Q: What does DFT (r2SCAN) give for Mn2Al (space group I4/mmm) (temperature: 300)?
A: The r2SCAN BTE 4ph share of heat-carrying phonon scattering at room temperature is 5.8 % and the phonon MFP at 50% of cumulative κL at room temperature from the Boltzmann transport equation with r2SCAN is 20.4 nm.

Task: estimate the DFT (r2SCAN) result for ThPd3 (space group Pm-3m) (temperature: 300).
Answer: r2SCAN BTE 4ph share of heat-carrying phonon scattering at room temperature 13.6 % and phonon MFP at 50% of cumulative κL at room temperature from the Boltzmann transport equation with r2SCAN 12.0 nm

Task: estimate the DFT (r2SCAN) result for Hf3Ni4As4 (space group Pm) (temperature: 300).
Answer: r2SCAN BTE 4ph share of heat-carrying phonon scattering at room temperature 3.1 % and phonon MFP at 50% of cumulative κL at room temperature from the Boltzmann transport equation with r2SCAN 50.7 nm